DFT results

SrGa₂O₄ (P6₃, #173), temperature: 300, mass of: Ga, mass: 27.0 by Boltzmann equation in r²SCAN, with Ga's mass set to 27 => orientation-averaged phonon thermal conductivity at 300 K from the Boltzmann transport equation using r²SCAN and a modified mass for one element 1.15 W/m-K, phonon thermal conductivity κph in the highest-κ direction at 300 K, from the Boltzmann equation with r2SCAN and a modified mass for one element 1.33 W/m-K, minimum over directions of the lattice thermal conductivity κl at 300 K from r2SCAN Boltzmann transport with mass substitution on one element 1.06 W/m-K, lattice thermal conductivity anisotropy κ_max/κ_min at 300 K with one element's mass changed (BTE, r2SCAN) 1.25, direction-averaged κL at 300 K without isotope scattering (r2SCAN phonon BTE, modified atomic mass for one element) 1.16 W/m-K, mean phonon Γ/ω at 300 K (r2SCAN BTE, atomic mass of one species altered) 4.14 %
CuGaSiSe₄ (I4̄, #82), temperature: 300, mass of: Cu, mass: 200.0 by Boltzmann equation in r²SCAN, with Cu's mass set to 200 => orientation-averaged phonon thermal conductivity at 300 K from the Boltzmann transport equation using r²SCAN and a modified mass for one element 3.93 W/m-K, phonon thermal conductivity κph in the highest-κ direction at 300 K, from the Boltzmann equation with r2SCAN and a modified mass for one element 4.38 W/m-K, minimum over directions of the lattice thermal conductivity κl at 300 K from r2SCAN Boltzmann transport with mass substitution on one element 3.71 W/m-K, lattice thermal conductivity anisotropy κ_max/κ_min at 300 K with one element's mass changed (BTE, r2SCAN) 1.18, direction-averaged κL at 300 K without isotope scattering (r2SCAN phonon BTE, modified atomic mass for one element) 3.97 W/m-K, mean phonon Γ/ω at 300 K (r2SCAN BTE, atomic mass of one species altered) 1.88 %
MgBe₂Se₃ (Cc, #9), temperature: 300, mass of: Mg, mass: 9.0 by Boltzmann equation in r²SCAN+rVV10, with Mg's mass set to 9 => orientation-averaged phonon thermal conductivity at 300 K from the Boltzmann transport equation using r²SCAN and a modified mass for one element 22.65 W/m-K, phonon thermal conductivity κph in the highest-κ direction at 300 K, from the Boltzmann equation with r2SCAN and a modified mass for one element 23.62 W/m-K, minimum over directions of the lattice thermal conductivity κl at 300 K from r2SCAN Boltzmann transport with mass substitution on one element 21.93 W/m-K, lattice thermal conductivity anisotropy κ_max/κ_min at 300 K with one element's mass changed (BTE, r2SCAN) 1.08, direction-averaged κL at 300 K without isotope scattering (r2SCAN phonon BTE, modified atomic mass for one element) 27.49 W/m-K, mean phonon Γ/ω at 300 K (r2SCAN BTE, atomic mass of one species altered) 0.50 %
ThZnAsN (P4/nmm, #129), temperature: 300, grain: 20, mass of: N, mass: 28.0 by Boltzmann equation in r²SCAN, with N's mass set to 28 => orientation-averaged phonon thermal conductivity at 300 K from the Boltzmann transport equation using r²SCAN and a modified mass for one element 7.10 W/m-K, phonon thermal conductivity κph in the highest-κ direction at 300 K, from the Boltzmann equation with r2SCAN and a modified mass for one element 9.51 W/m-K, minimum over directions of the lattice thermal conductivity κl at 300 K from r2SCAN Boltzmann transport with mass substitution on one element 2.28 W/m-K, lattice thermal conductivity anisotropy κ_max/κ_min at 300 K with one element's mass changed (BTE, r2SCAN) 4.17, direction-averaged κL at 300 K without isotope scattering (r2SCAN phonon BTE, modified atomic mass for one element) 7.14 W/m-K, mean phonon Γ/ω at 300 K (r2SCAN BTE, atomic mass of one species altered) 1.90 %
BaSn₂P₂ (R3̄m, #166), temperature: 300, mass of: P, mass: 119.0 by Boltzmann equation in r²SCAN+rVV10, with P's mass set to 119 (remark: without scattering by electrons) => orientation-averaged phonon thermal conductivity at 300 K from the Boltzmann transport equation using r²SCAN and a modified mass for one element 3.77 W/m-K, phonon thermal conductivity κph in the highest-κ direction at 300 K, from the Boltzmann equation with r2SCAN and a modified mass for one element 4.31 W/m-K, minimum over directions of the lattice thermal conductivity κl at 300 K from r2SCAN Boltzmann transport with mass substitution on one element 2.68 W/m-K, lattice thermal conductivity anisotropy κ_max/κ_min at 300 K with one element's mass changed (BTE, r2SCAN) 1.61, direction-averaged κL at 300 K without isotope scattering (r2SCAN phonon BTE, modified atomic mass for one element) 3.81 W/m-K, κL along a at 300 K (BTE, r2SCAN, one element's mass modified) 4.31 W/m-K
ordered BeSn₀.₅Si₀.₅Sb₂ (I4̄, #82), temperature: 300, mass of: Sb, mass: 74.9 by Boltzmann equation in r²SCAN, with Sb's mass set to 74.9 => orientation-averaged phonon thermal conductivity at 300 K from the Boltzmann transport equation using r²SCAN and a modified mass for one element 25.38 W/m-K, phonon thermal conductivity κph in the highest-κ direction at 300 K, from the Boltzmann equation with r2SCAN and a modified mass for one element 27.80 W/m-K, minimum over directions of the lattice thermal conductivity κl at 300 K from r2SCAN Boltzmann transport with mass substitution on one element 20.54 W/m-K, lattice thermal conductivity anisotropy κ_max/κ_min at 300 K with one element's mass changed (BTE, r2SCAN) 1.35, direction-averaged κL at 300 K without isotope scattering (r2SCAN phonon BTE, modified atomic mass for one element) 27.29 W/m-K, mean phonon Γ/ω at 300 K (r2SCAN BTE, atomic mass of one species altered) 0.36 %
Be2InSbN4 (Pmn21), temperature: 300, mass of: Be, mass: 24.3 by Boltzmann equation in r²SCAN, with Be's mass set to 24.3 => orientation-averaged phonon thermal conductivity at 300 K from the Boltzmann transport equation using r²SCAN and a modified mass for one element 8.65 W/m-K, phonon thermal conductivity κph in the highest-κ direction at 300 K, from the Boltzmann equation with r2SCAN and a modified mass for one element 10.30 W/m-K, minimum over directions of the lattice thermal conductivity κl at 300 K from r2SCAN Boltzmann transport with mass substitution on one element 7.52 W/m-K, lattice thermal conductivity anisotropy κ_max/κ_min at 300 K with one element's mass changed (BTE, r2SCAN) 1.37, direction-averaged κL at 300 K without isotope scattering (r2SCAN phonon BTE, modified atomic mass for one element) 8.68 W/m-K, mean phonon Γ/ω at 300 K (r2SCAN BTE, atomic mass of one species altered) 1.68 %
chalcopyrite MgSnP₂, temperature: 300, mass of: P, mass: 74.9 by Boltzmann equation in r²SCAN+rVV10, with P's mass set to 74.9 => orientation-averaged phonon thermal conductivity at 300 K from the Boltzmann transport equation using r²SCAN and a modified mass for one element 17.21 W/m-K, phonon thermal conductivity κph in the highest-κ direction at 300 K, from the Boltzmann equation with r2SCAN and a modified mass for one element 18.19 W/m-K, minimum over directions of the lattice thermal conductivity κl at 300 K from r2SCAN Boltzmann transport with mass substitution on one element 16.72 W/m-K, lattice thermal conductivity anisotropy κ_max/κ_min at 300 K with one element's mass changed (BTE, r2SCAN) 1.09, direction-averaged κL at 300 K without isotope scattering (r2SCAN phonon BTE, modified atomic mass for one element) 17.60 W/m-K, mean phonon Γ/ω at 300 K (r2SCAN BTE, atomic mass of one species altered) 0.59 %
iridarsenite (IrAs₂), temperature: 300, mass of: Ir, mass: 74.9 by Boltzmann equation in r²SCAN, with Ir's mass set to 74.9 => orientation-averaged phonon thermal conductivity at 300 K from the Boltzmann transport equation using r²SCAN and a modified mass for one element 40.83 W/m-K, phonon thermal conductivity κph in the highest-κ direction at 300 K, from the Boltzmann equation with r2SCAN and a modified mass for one element 43.88 W/m-K, minimum over directions of the lattice thermal conductivity κl at 300 K from r2SCAN Boltzmann transport with mass substitution on one element 35.85 W/m-K, lattice thermal conductivity anisotropy κ_max/κ_min at 300 K with one element's mass changed (BTE, r2SCAN) 1.22, direction-averaged κL at 300 K without isotope scattering (r2SCAN phonon BTE, modified atomic mass for one element) 40.91 W/m-K, mean phonon Γ/ω at 300 K (r2SCAN BTE, atomic mass of one species altered) 0.17 %
Al₂SiS (I4̄2d, #122), temperature: 300, mass of: S, mass: 79.0 by Boltzmann equation in r²SCAN, with S's mass set to 79 => orientation-averaged phonon thermal conductivity at 300 K from the Boltzmann transport equation using r²SCAN and a modified mass for one element 19.83 W/m-K, phonon thermal conductivity κph in the highest-κ direction at 300 K, from the Boltzmann equation with r2SCAN and a modified mass for one element 20.25 W/m-K, minimum over directions of the lattice thermal conductivity κl at 300 K from r2SCAN Boltzmann transport with mass substitution on one element 19.01 W/m-K, lattice thermal conductivity anisotropy κ_max/κ_min at 300 K with one element's mass changed (BTE, r2SCAN) 1.07, direction-averaged κL at 300 K without isotope scattering (r2SCAN phonon BTE, modified atomic mass for one element) 20.19 W/m-K, mean phonon Γ/ω at 300 K (r2SCAN BTE, atomic mass of one species altered) 0.85 %
Y₂GaTe (R3̄m, #166), temperature: 300, mass of: Te, mass: 300.0 by Boltzmann equation in r²SCAN, with Te's mass set to 300 (remark: without scattering by electrons; metallic, and in good metals electrons carry most of the heat; the lattice part leaves out scattering by electrons, so may be too high) => orientation-averaged phonon thermal conductivity at 300 K from the Boltzmann transport equation using r²SCAN and a modified mass for one element 4.50 W/m-K, phonon thermal conductivity κph in the highest-κ direction at 300 K, from the Boltzmann equation with r2SCAN and a modified mass for one element 5.07 W/m-K, minimum over directions of the lattice thermal conductivity κl at 300 K from r2SCAN Boltzmann transport with mass substitution on one element 4.21 W/m-K, lattice thermal conductivity anisotropy κ_max/κ_min at 300 K with one element's mass changed (BTE, r2SCAN) 1.20, direction-averaged κL at 300 K without isotope scattering (r2SCAN phonon BTE, modified atomic mass for one element) 4.61 W/m-K, κL along a at 300 K (BTE, r2SCAN, one element's mass modified) 4.21 W/m-K
kesterite Ag₂ZnSiS₄, temperature: 300, mass of: S, mass: 127.6 by Boltzmann equation in r²SCAN+rVV10, with S's mass set to 127.6 => orientation-averaged phonon thermal conductivity at 300 K from the Boltzmann transport equation using r²SCAN and a modified mass for one element 0.66 W/m-K, phonon thermal conductivity κph in the highest-κ direction at 300 K, from the Boltzmann equation with r2SCAN and a modified mass for one element 0.73 W/m-K, minimum over directions of the lattice thermal conductivity κl at 300 K from r2SCAN Boltzmann transport with mass substitution on one element 0.53 W/m-K, lattice thermal conductivity anisotropy κ_max/κ_min at 300 K with one element's mass changed (BTE, r2SCAN) 1.38, direction-averaged κL at 300 K without isotope scattering (r2SCAN phonon BTE, modified atomic mass for one element) 0.68 W/m-K, mean phonon Γ/ω at 300 K (r2SCAN BTE, atomic mass of one species altered) 5.04 %
Cu₂AlBS₄ (I4̄, #82), temperature: 300, mass of: Cu, mass: 27.0 by Boltzmann equation in r²SCAN, with Cu's mass set to 27 => orientation-averaged phonon thermal conductivity at 300 K from the Boltzmann transport equation using r²SCAN and a modified mass for one element 10.43 W/m-K, phonon thermal conductivity κph in the highest-κ direction at 300 K, from the Boltzmann equation with r2SCAN and a modified mass for one element 11.40 W/m-K, minimum over directions of the lattice thermal conductivity κl at 300 K from r2SCAN Boltzmann transport with mass substitution on one element 9.95 W/m-K, lattice thermal conductivity anisotropy κ_max/κ_min at 300 K with one element's mass changed (BTE, r2SCAN) 1.15, direction-averaged κL at 300 K without isotope scattering (r2SCAN phonon BTE, modified atomic mass for one element) 10.50 W/m-K, mean phonon Γ/ω at 300 K (r2SCAN BTE, atomic mass of one species altered) 1.89 %
beta-CaB₄O₇, temperature: 300, mass of: Ca, mass: 87.6 by Boltzmann equation in r²SCAN, with Ca's mass set to 87.6 => orientation-averaged phonon thermal conductivity at 300 K from the Boltzmann transport equation using r²SCAN and a modified mass for one element 7.91 W/m-K, phonon thermal conductivity κph in the highest-κ direction at 300 K, from the Boltzmann equation with r2SCAN and a modified mass for one element 9.17 W/m-K, minimum over directions of the lattice thermal conductivity κl at 300 K from r2SCAN Boltzmann transport with mass substitution on one element 5.71 W/m-K, lattice thermal conductivity anisotropy κ_max/κ_min at 300 K with one element's mass changed (BTE, r2SCAN) 1.61, direction-averaged κL at 300 K without isotope scattering (r2SCAN phonon BTE, modified atomic mass for one element) 8.20 W/m-K, mean phonon Γ/ω at 300 K (r2SCAN BTE, atomic mass of one species altered) 1.20 %
LiCrGeO4 (Imma), temperature: 300, mass of: Li, mass: 65.0 by Boltzmann equation in r²SCAN, with Li's mass set to 65 (remark: without scattering by spins) => orientation-averaged phonon thermal conductivity at 300 K from the Boltzmann transport equation using r²SCAN and a modified mass for one element 17.53 W/m-K, phonon thermal conductivity κph in the highest-κ direction at 300 K, from the Boltzmann equation with r2SCAN and a modified mass for one element 18.65 W/m-K, minimum over directions of the lattice thermal conductivity κl at 300 K from r2SCAN Boltzmann transport with mass substitution on one element 16.38 W/m-K, lattice thermal conductivity anisotropy κ_max/κ_min at 300 K with one element's mass changed (BTE, r2SCAN) 1.14, direction-averaged κL at 300 K without isotope scattering (r2SCAN phonon BTE, modified atomic mass for one element) 18.55 W/m-K, κL along a at 300 K (BTE, r2SCAN, one element's mass modified) 18.65 W/m-K
Zn₃WN₄ (Pmn2₁, #31), temperature: 300, mass of: W, mass: 96.0 by Boltzmann equation in r²SCAN, with W's mass set to 96 => orientation-averaged phonon thermal conductivity at 300 K from the Boltzmann transport equation using r²SCAN and a modified mass for one element 31.57 W/m-K, phonon thermal conductivity κph in the highest-κ direction at 300 K, from the Boltzmann equation with r2SCAN and a modified mass for one element 35.37 W/m-K, minimum over directions of the lattice thermal conductivity κl at 300 K from r2SCAN Boltzmann transport with mass substitution on one element 28.79 W/m-K, lattice thermal conductivity anisotropy κ_max/κ_min at 300 K with one element's mass changed (BTE, r2SCAN) 1.23, direction-averaged κL at 300 K without isotope scattering (r2SCAN phonon BTE, modified atomic mass for one element) 33.26 W/m-K, mean phonon Γ/ω at 300 K (r2SCAN BTE, atomic mass of one species altered) 1.19 %
AlSiO₃ (P3̄1m, #162), temperature: 300, grain: 20, mass of: Al, mass: 69.7 by Boltzmann equation in r²SCAN, with Al's mass set to 69.7 => orientation-averaged phonon thermal conductivity at 300 K from the Boltzmann transport equation using r²SCAN and a modified mass for one element 45.79 W/m-K, phonon thermal conductivity κph in the highest-κ direction at 300 K, from the Boltzmann equation with r2SCAN and a modified mass for one element 47.87 W/m-K, minimum over directions of the lattice thermal conductivity κl at 300 K from r2SCAN Boltzmann transport with mass substitution on one element 41.61 W/m-K, lattice thermal conductivity anisotropy κ_max/κ_min at 300 K with one element's mass changed (BTE, r2SCAN) 1.15, direction-averaged κL at 300 K without isotope scattering (r2SCAN phonon BTE, modified atomic mass for one element) 45.90 W/m-K, mean phonon Γ/ω at 300 K (r2SCAN BTE, atomic mass of one species altered) 0.80 %
MgCdZn2Te4 (I-4), temperature: 300, mass of: Cd, mass: 24.3 by Boltzmann equation in r²SCAN+rVV10, with Cd's mass set to 24.3 => orientation-averaged phonon thermal conductivity at 300 K from the Boltzmann transport equation using r²SCAN and a modified mass for one element 10.64 W/m-K, phonon thermal conductivity κph in the highest-κ direction at 300 K, from the Boltzmann equation with r2SCAN and a modified mass for one element 10.70 W/m-K, minimum over directions of the lattice thermal conductivity κl at 300 K from r2SCAN Boltzmann transport with mass substitution on one element 10.61 W/m-K, lattice thermal conductivity anisotropy κ_max/κ_min at 300 K with one element's mass changed (BTE, r2SCAN) 1.01, direction-averaged κL at 300 K without isotope scattering (r2SCAN phonon BTE, modified atomic mass for one element) 10.93 W/m-K, mean phonon Γ/ω at 300 K (r2SCAN BTE, atomic mass of one species altered) 1.13 %
GdTiSbO₆ (P312, #149), temperature: 300, mass of: Sb, mass: 180.9 by Boltzmann equation in r²SCAN, with Sb's mass set to 180.9 (remark: without scattering by spins) => orientation-averaged phonon thermal conductivity at 300 K from the Boltzmann transport equation using r²SCAN and a modified mass for one element 6.79 W/m-K, phonon thermal conductivity κph in the highest-κ direction at 300 K, from the Boltzmann equation with r2SCAN and a modified mass for one element 7.17 W/m-K, minimum over directions of the lattice thermal conductivity κl at 300 K from r2SCAN Boltzmann transport with mass substitution on one element 6.03 W/m-K, lattice thermal conductivity anisotropy κ_max/κ_min at 300 K with one element's mass changed (BTE, r2SCAN) 1.19, direction-averaged κL at 300 K without isotope scattering (r2SCAN phonon BTE, modified atomic mass for one element) 6.84 W/m-K, κL along a at 300 K (BTE, r2SCAN, one element's mass modified) 7.17 W/m-K
Cu2CdSiS4 (Pmn21), temperature: 300, mass of: Si, mass: 69.7 by Boltzmann equation in r²SCAN, with Si's mass set to 69.7 => orientation-averaged phonon thermal conductivity at 300 K from the Boltzmann transport equation using r²SCAN and a modified mass for one element 4.15 W/m-K, phonon thermal conductivity κph in the highest-κ direction at 300 K, from the Boltzmann equation with r2SCAN and a modified mass for one element 4.57 W/m-K, minimum over directions of the lattice thermal conductivity κl at 300 K from r2SCAN Boltzmann transport with mass substitution on one element 3.50 W/m-K, lattice thermal conductivity anisotropy κ_max/κ_min at 300 K with one element's mass changed (BTE, r2SCAN) 1.31, direction-averaged κL at 300 K without isotope scattering (r2SCAN phonon BTE, modified atomic mass for one element) 4.19 W/m-K, mean phonon Γ/ω at 300 K (r2SCAN BTE, atomic mass of one species altered) 2.97 %
Bi₄SnTe₇ (P3̄m1, #164), temperature: 300, mass of: Sn, mass: 72.6 by Boltzmann equation in r²SCAN+rVV10, with Sn's mass set to 72.6 => orientation-averaged phonon thermal conductivity at 300 K from the Boltzmann transport equation using r²SCAN and a modified mass for one element 1.32 W/m-K, phonon thermal conductivity κph in the highest-κ direction at 300 K, from the Boltzmann equation with r2SCAN and a modified mass for one element 1.70 W/m-K, minimum over directions of the lattice thermal conductivity κl at 300 K from r2SCAN Boltzmann transport with mass substitution on one element 0.56 W/m-K, lattice thermal conductivity anisotropy κ_max/κ_min at 300 K with one element's mass changed (BTE, r2SCAN) 3.03, direction-averaged κL at 300 K without isotope scattering (r2SCAN phonon BTE, modified atomic mass for one element) 1.32 W/m-K, mean phonon Γ/ω at 300 K (r2SCAN BTE, atomic mass of one species altered) 2.51 %
Zr3SiO8 (P-43m), temperature: 300, grain: 20, mass of: Zr, mass: 47.9 by Boltzmann equation in r²SCAN, with Zr's mass set to 47.9 => orientation-averaged phonon thermal conductivity at 300 K from the Boltzmann transport equation using r²SCAN and a modified mass for one element 8.32 W/m-K, phonon thermal conductivity κph in the highest-κ direction at 300 K, from the Boltzmann equation with r2SCAN and a modified mass for one element 8.32 W/m-K, minimum over directions of the lattice thermal conductivity κl at 300 K from r2SCAN Boltzmann transport with mass substitution on one element 8.32 W/m-K, lattice thermal conductivity anisotropy κ_max/κ_min at 300 K with one element's mass changed (BTE, r2SCAN) 1.00, direction-averaged κL at 300 K without isotope scattering (r2SCAN phonon BTE, modified atomic mass for one element) 8.38 W/m-K, mean phonon Γ/ω at 300 K (r2SCAN BTE, atomic mass of one species altered) 1.55 %
CuAlGeTe4 (I-4), temperature: 300, mass of: Cu, mass: 200.6 by Boltzmann equation in r²SCAN, with Cu's mass set to 200.6 => orientation-averaged phonon thermal conductivity at 300 K from the Boltzmann transport equation using r²SCAN and a modified mass for one element 3.19 W/m-K, phonon thermal conductivity κph in the highest-κ direction at 300 K, from the Boltzmann equation with r2SCAN and a modified mass for one element 3.27 W/m-K, minimum over directions of the lattice thermal conductivity κl at 300 K from r2SCAN Boltzmann transport with mass substitution on one element 3.04 W/m-K, lattice thermal conductivity anisotropy κ_max/κ_min at 300 K with one element's mass changed (BTE, r2SCAN) 1.08, direction-averaged κL at 300 K without isotope scattering (r2SCAN phonon BTE, modified atomic mass for one element) 3.24 W/m-K, mean phonon Γ/ω at 300 K (r2SCAN BTE, atomic mass of one species altered) 1.31 %
MgAl10O16 (R3m), temperature: 300, grain: 20, mass of: Al, mass: 69.7 by Boltzmann equation in r²SCAN, with Al's mass set to 69.7 => orientation-averaged phonon thermal conductivity at 300 K from the Boltzmann transport equation using r²SCAN and a modified mass for one element 20.74 W/m-K, phonon thermal conductivity κph in the highest-κ direction at 300 K, from the Boltzmann equation with r2SCAN and a modified mass for one element 21.41 W/m-K, minimum over directions of the lattice thermal conductivity κl at 300 K from r2SCAN Boltzmann transport with mass substitution on one element 20.41 W/m-K, lattice thermal conductivity anisotropy κ_max/κ_min at 300 K with one element's mass changed (BTE, r2SCAN) 1.05, direction-averaged κL at 300 K without isotope scattering (r2SCAN phonon BTE, modified atomic mass for one element) 20.76 W/m-K, mean phonon Γ/ω at 300 K (r2SCAN BTE, atomic mass of one species altered) 1.14 %
Zn₃BeS₄ (I4̄2m, #121), temperature: 300, mass of: Be, mass: 65.4 by Boltzmann equation in r²SCAN, with Be's mass set to 65.4 => orientation-averaged phonon thermal conductivity at 300 K from the Boltzmann transport equation using r²SCAN and a modified mass for one element 27.35 W/m-K, phonon thermal conductivity κph in the highest-κ direction at 300 K, from the Boltzmann equation with r2SCAN and a modified mass for one element 28.02 W/m-K, minimum over directions of the lattice thermal conductivity κl at 300 K from r2SCAN Boltzmann transport with mass substitution on one element 27.01 W/m-K, lattice thermal conductivity anisotropy κ_max/κ_min at 300 K with one element's mass changed (BTE, r2SCAN) 1.04, direction-averaged κL at 300 K without isotope scattering (r2SCAN phonon BTE, modified atomic mass for one element) 28.93 W/m-K, mean phonon Γ/ω at 300 K (r2SCAN BTE, atomic mass of one species altered) 1.59 %
Zn2GaO2N (Cmc21), temperature: 300, mass of: Ga, mass: 112.4 by Boltzmann equation in r²SCAN, with Ga's mass set to 112.4 => orientation-averaged phonon thermal conductivity at 300 K from the Boltzmann transport equation using r²SCAN and a modified mass for one element 38.55 W/m-K, phonon thermal conductivity κph in the highest-κ direction at 300 K, from the Boltzmann equation with r2SCAN and a modified mass for one element 43.48 W/m-K, minimum over directions of the lattice thermal conductivity κl at 300 K from r2SCAN Boltzmann transport with mass substitution on one element 34.20 W/m-K, lattice thermal conductivity anisotropy κ_max/κ_min at 300 K with one element's mass changed (BTE, r2SCAN) 1.27, direction-averaged κL at 300 K without isotope scattering (r2SCAN phonon BTE, modified atomic mass for one element) 40.73 W/m-K, mean phonon Γ/ω at 300 K (r2SCAN BTE, atomic mass of one species altered) 0.90 %
SrMo₂O₄(PO₄)₂ (P2₁/c, #14), temperature: 300, mass of: Sr, mass: 137.3 by Boltzmann equation in r²SCAN, with Sr's mass set to 137.3 => orientation-averaged phonon thermal conductivity at 300 K from the Boltzmann transport equation using r²SCAN and a modified mass for one element 1.75 W/m-K, phonon thermal conductivity κph in the highest-κ direction at 300 K, from the Boltzmann equation with r2SCAN and a modified mass for one element 2.65 W/m-K, minimum over directions of the lattice thermal conductivity κl at 300 K from r2SCAN Boltzmann transport with mass substitution on one element 1.27 W/m-K, lattice thermal conductivity anisotropy κ_max/κ_min at 300 K with one element's mass changed (BTE, r2SCAN) 2.09, direction-averaged κL at 300 K without isotope scattering (r2SCAN phonon BTE, modified atomic mass for one element) 1.76 W/m-K, mean phonon Γ/ω at 300 K (r2SCAN BTE, atomic mass of one species altered) 2.31 %
ZrSnTe₄ (Cmc2₁, #36), temperature: 300, mass of: Zr, mass: 178.5 by Boltzmann equation in r²SCAN+rVV10, with Zr's mass set to 178.5 (remark: relaxed again to a volume 10% larger than its try's) => orientation-averaged phonon thermal conductivity at 300 K from the Boltzmann transport equation using r²SCAN and a modified mass for one element 2.63 W/m-K, phonon thermal conductivity κph in the highest-κ direction at 300 K, from the Boltzmann equation with r2SCAN and a modified mass for one element 5.29 W/m-K, minimum over directions of the lattice thermal conductivity κl at 300 K from r2SCAN Boltzmann transport with mass substitution on one element 0.79 W/m-K, lattice thermal conductivity anisotropy κ_max/κ_min at 300 K with one element's mass changed (BTE, r2SCAN) 6.71, direction-averaged κL at 300 K without isotope scattering (r2SCAN phonon BTE, modified atomic mass for one element) 2.67 W/m-K, mean phonon Γ/ω at 300 K (r2SCAN BTE, atomic mass of one species altered) 1.36 %
Lu2Sn2O7 (Fd-3m), temperature: 300, mass of: Lu, mass: 40.0 by Boltzmann equation in r²SCAN, with Lu's mass set to 40 => orientation-averaged phonon thermal conductivity at 300 K from the Boltzmann transport equation using r²SCAN and a modified mass for one element 3.87 W/m-K, phonon thermal conductivity κph in the highest-κ direction at 300 K, from the Boltzmann equation with r2SCAN and a modified mass for one element 3.87 W/m-K, minimum over directions of the lattice thermal conductivity κl at 300 K from r2SCAN Boltzmann transport with mass substitution on one element 3.87 W/m-K, lattice thermal conductivity anisotropy κ_max/κ_min at 300 K with one element's mass changed (BTE, r2SCAN) 1.00, direction-averaged κL at 300 K without isotope scattering (r2SCAN phonon BTE, modified atomic mass for one element) 3.87 W/m-K, mean phonon Γ/ω at 300 K (r2SCAN BTE, atomic mass of one species altered) 5.94 %
ZnAlON (Pmc2₁, #26), temperature: 300, mass of: Al, mass: 69.7 by Boltzmann equation in r²SCAN, with Al's mass set to 69.7 => orientation-averaged phonon thermal conductivity at 300 K from the Boltzmann transport equation using r²SCAN and a modified mass for one element 32.62 W/m-K, phonon thermal conductivity κph in the highest-κ direction at 300 K, from the Boltzmann equation with r2SCAN and a modified mass for one element 40.36 W/m-K, minimum over directions of the lattice thermal conductivity κl at 300 K from r2SCAN Boltzmann transport with mass substitution on one element 26.49 W/m-K, lattice thermal conductivity anisotropy κ_max/κ_min at 300 K with one element's mass changed (BTE, r2SCAN) 1.52, direction-averaged κL at 300 K without isotope scattering (r2SCAN phonon BTE, modified atomic mass for one element) 33.66 W/m-K, mean phonon Γ/ω at 300 K (r2SCAN BTE, atomic mass of one species altered) 0.95 %
AlSiCN (Pmn2₁, #31), temperature: 300, mass of: Al, mass: 54.0 by Boltzmann equation in r²SCAN, with Al's mass set to 54 => orientation-averaged phonon thermal conductivity at 300 K from the Boltzmann transport equation using r²SCAN and a modified mass for one element 171.04 W/m-K, phonon thermal conductivity κph in the highest-κ direction at 300 K, from the Boltzmann equation with r2SCAN and a modified mass for one element 205.12 W/m-K, minimum over directions of the lattice thermal conductivity κl at 300 K from r2SCAN Boltzmann transport with mass substitution on one element 149.75 W/m-K, lattice thermal conductivity anisotropy κ_max/κ_min at 300 K with one element's mass changed (BTE, r2SCAN) 1.37, direction-averaged κL at 300 K without isotope scattering (r2SCAN phonon BTE, modified atomic mass for one element) 173.25 W/m-K, mean phonon Γ/ω at 300 K (r2SCAN BTE, atomic mass of one species altered) 0.26 %
Be₂PbGeSb₄ (I4̄, #82), temperature: 300, mass of: Pb, mass: 118.7 by Boltzmann equation in r²SCAN, with Pb's mass set to 118.7 (remark: without scattering by electrons; metallic, and in good metals electrons carry most of the heat; the lattice part leaves out scattering by electrons, so may be too high) => orientation-averaged phonon thermal conductivity at 300 K from the Boltzmann transport equation using r²SCAN and a modified mass for one element 16.88 W/m-K, phonon thermal conductivity κph in the highest-κ direction at 300 K, from the Boltzmann equation with r2SCAN and a modified mass for one element 18.02 W/m-K, minimum over directions of the lattice thermal conductivity κl at 300 K from r2SCAN Boltzmann transport with mass substitution on one element 14.60 W/m-K, lattice thermal conductivity anisotropy κ_max/κ_min at 300 K with one element's mass changed (BTE, r2SCAN) 1.23, direction-averaged κL at 300 K without isotope scattering (r2SCAN phonon BTE, modified atomic mass for one element) 17.13 W/m-K, κL along a at 300 K (BTE, r2SCAN, one element's mass modified) 18.02 W/m-K